Simulation summary

At the r2SCAN+rVV10 level, a slab model of the orthorhombic Pca21 ZrO2 (001) surface (free-standing, 6 cation layers) (polar axis c, 1×2 cell, with 2 × (OH⁻ added on the positive face and H⁺ added on the negative face), doped with 1 Mg for Zr and 1 O vacancy per 53 Å² cell, dopants in the middle layers) (remark: not checked against measurements; the doped film is only metastable) shows a mean effective coordination number (ECoN) of Mg of 5.0, a mean magnesium bond length ⟨d⟩ of 2.119 Å, an average net Bader charge per Mg atom of 1.71 e, a smallest separation between magnesium and a vacant oxygen site of 2.11 Å and a mean change of the bond vectors well away from the dopants of 0.10 Å.